Simulation summary

* fluorinated wurtzite ZnO(0001), with 5.6 bridging F per nm², O atom (in C2H3O2; bonded to C, and to Zn of the surface; one of 2 alike) of reacted acetic acid (split into C2H3O2 (on Zn) and H (on F)), coverage 0.92 per nm²: r2SCAN ΔSCF on r2SCAN+rVV10 geometries (remark: its lab check passed, but had no case like this; the slab has an unscreened polarization field; other products may be lower) final-state component of the O 1s CLS (referenced to the substrate line) 1.13 eV